{"formula": "Ga2Al2GeO8", "sg": "Cm", "case": "-0.8% biaxial strain in the (001) plane", "xc": "SevenNet-l3i5 (machine-learned potential)", "strain energy [meV atom⁻¹]": 1.403, "mean biaxial stress (tension positive) [GPa]": -2.606}
{"formula": "IGZO", "sg": "R3m", "case": "uniaxial strain ∥ [11-20]: -2%", "xc": "PET-MAD-S 1.6 (machine-learned potential)", "strain energy [meV atom⁻¹]": 2.489, "uniaxial stress σ (positive in tension) [GPa]": -3.458}
{"formula": "monoclinic ZrO2", "sg": "P21/c", "case": "+0.75% biaxial strain in the (001) plane", "xc": "rigid-ion Morse (force field)", "strain energy [meV atom⁻¹]": 2.209, "mean biaxial stress (tension positive) [GPa]": 3.992}
{"formula": "4H diamond (C)", "sg": "P63/mmc", "case": "-0.8% uniaxial strain along [0001]", "xc": "DFT-PBEsol", "strain energy [meV atom⁻¹]": 1.522, "uniaxial stress σ (positive in tension) [GPa]": -10.48}
{"formula": "Hg2Zn5S6Te", "sg": "R3m", "case": "-2% biaxial strain in the (0001) plane", "xc": "r²SCAN+D3(BJ)", "strain energy [meV atom⁻¹]": 6.813, "mean biaxial stress (tension positive) [GPa]": -2.401}
{"formula": "ordered RuGe₀.₂₅Si₀.₇₅", "sg": "R3", "case": "uniaxial strain ∥ [0001]: -2.4%", "xc": "PET-OMat-S (machine-learned potential)", "strain energy [meV atom⁻¹]": 7.309, "uniaxial stress σ (positive in tension) [GPa]": -7.186}
{"formula": "Hf2TaNi2Si3", "sg": "Cm", "case": "-2.4% biaxial strain in the (001) plane", "xc": "DFT-PBEsol", "remark": "doubtful", "strain energy [meV atom⁻¹]": 19.52}
{"formula": "WMoS₃Se", "sg": "P3m1", "case": "under biaxial strain of +1.6% in the (0001) plane, other dimensions fixed", "xc": "PBE+D3(BJ)", "strain energy [meV atom⁻¹]": 7.388, "mean biaxial stress (tension positive) [GPa]": 4.188}
{"formula": "InAsS₄", "case": "atomically thin sheet, under an in-plane biaxial strain of +1%", "xc": "revPBE", "strain energy [meV atom⁻¹]": 1.756, "mean in-plane 2D stress (positive = tensile) [N/m]": 0.732}
{"formula": "ordered Na₀.₇₅Li₀.₂₅S", "sg": "P-6m2", "case": "uniaxial strain ∥ [0001]: -3%", "xc": "PET-MAD-S 1.6 (machine-learned potential)", "strain energy [meV atom⁻¹]": 3.203, "uniaxial stress σ (positive in tension) [GPa]": -1.699}
{"formula": "WAlN₂", "sg": "P3m1", "case": "+3% biaxial strain parallel to (0001)", "xc": "SevenNet-0 (machine-learned potential)", "strain energy [meV atom⁻¹]": 15.50, "mean biaxial stress (tension positive) [GPa]": 6.554}
{"formula": "Mn₂Ni₄InGa", "sg": "R-3m", "case": "uniaxial strain ∥ [1-100]: -1.2%", "xc": "PET-OMat-S (machine-learned potential)", "strain energy [meV atom⁻¹]": 0.081, "uniaxial stress σ (positive in tension) [GPa]": -0.342}
{"formula": "dolomite-type MgCdC2O6", "sg": "R-3", "case": "-1.5% biaxial strain in the (0001) plane", "xc": "PET-MAD-S 1.6 (machine-learned potential)", "strain energy [meV atom⁻¹]": 3.458, "mean biaxial stress (tension positive) [GPa]": -3.673}
{"formula": "Mg2ZnO3", "sg": "P-3m1", "case": "+2% biaxial strain in the (0001) plane, other dimensions held", "xc": "rigid-ion Morse (force field)", "strain energy [meV atom⁻¹]": 9.345, "mean biaxial stress (tension positive) [GPa]": 7.618}
{"formula": "KLaMg₂O₄", "sg": "P4/mmm", "case": "+1.5% biaxial strain parallel to (001)", "xc": "PET-OMat-S (machine-learned potential)", "strain energy [meV atom⁻¹]": 5.948, "mean biaxial stress (tension positive) [GPa]": 4.141}
{"formula": "monoclinic InSe", "sg": "C2/m", "case": "+3.6% biaxial strain in the (001) plane, other dimensions held", "xc": "r²SCAN+rVV10", "strain energy [meV atom⁻¹]": 24.77, "mean biaxial stress (tension positive) [GPa]": 3.802}